Sc2InAl2N5 (space group Immm) (+3% uniaxial strain along [100], other dimensions held) was studied in PBEsol, where its mean electron effective mass equals 0.67 m_e.

Within PBE0, Li8HfO6 (space group R-3) is found to have a theoretical band gap of 7.8 eV.